[PET-OMat-S (machine-learned potential)] InScN2 in P3m1: energy of formation = -0.83 eV/atom
[DFT (LDA)] Sn7C in P-43m, #215 (remark: doubtful: it includes the strain energy of another functional's geometry): energy of formation = 0.44 eV/atom